DFT results

PET-OMat-S (machine-learned potential) predicts that HfZr3Ti2N6 (Cm) has a volume of 11.3 A^3/atom.

AM05 gives BiMgK (#129) (remark: without LO-TO splitting) a highest optical phonon frequency at Γ of 253 cm-1.

SevenNet-0 (machine-learned potential) gives Sn2Ag2Ni3Pd (#6) an enthalpy of formation of -0.10 eV per atom.

rigid-ion Morse (force field) predicts that MnZn5O6 (Cm) (remark: not the ground state) has a polycrystalline shear modulus in the Voigt-Reuss-Hill approximation of 34.16 GPa, a Young's modulus (Voigt–Reuss–Hill average) of 94.60 GPa, an isotropic Poisson ratio (VRH) of 0.385, a longitudinal sound velocity vl (polycrystalline) of 5.745 km s⁻¹, a polycrystalline transverse sound velocity of 2.486 km s⁻¹ and a θD from elastic constants of 365.6 K.

PBE+D3(BJ) predicts that BiSb3Se4Te2 (#6) (-3% biaxial strain parallel to (001)) has a volume of 27.6 A^3/atom.

r2SCAN meta-GGA predicts that MnFe2Ni3 (C2/m) (remark: doubtful: it includes the strain energy of another functional's geometry) has an enthalpy of formation of -0.08 eV per atom.

PET-OMat-S (machine-learned potential) gives Ni3Pd3GeSi2 (#6) a bulk modulus B of 167 GPa.

DFT (PBE) gives Fe2CdSr3O6 (#12) (+0.8% biaxial strain parallel to (100)) a largest Sr–ligand distance in the first coordination shell of 2.763 Å and an out-of-plane strain ε⊥ for the (100) orientation of -0.610 %.

DFT (PBEsol) predicts that AlGaInP3 (#44) has a mh* (harmonic average over directions) of 0.232 mₑ, a polycrystalline shear modulus in the Voigt-Reuss-Hill approximation of 41.95 GPa and a Young's modulus (Voigt–Reuss–Hill average) of 106.9 GPa.

Measurements on unstrained NiCsCl3 (hexagonal, P63/mmc) find a = 7.18, c = 5.93 Å. r2SCAN meta-GGA predicts that NiCsCl3 (#194) (uniaxially strained by +2.4% along [0001]) has a lattice parameter a of 7.187 Å, a cell parameter along the c axis of 6.070 Å, a crystallographic density Dx of 3.644 g/cc, a mean NN distance of 2.654 Å, a distance from chlorine to the closest atom in its first coordination shell of 2.418 Å and a largest Cl–ligand distance in the first coordination shell of 2.418 Å.

DFT (PBEsol) predicts that Ga2La (#191) ((0001) biaxial strain, ε∥ = +1.5%, ε⊥ = 0) has a mean NN distance of 2.789 Å, a distance from lanthanum to the closest atom in its first coordination shell of 3.333 Å and a largest La–ligand distance in the first coordination shell of 3.333 Å.

DFT (PBE) gives an atomically thin sheet of PbSTe (remark: doubtful) a workfunction of 5.25 eV.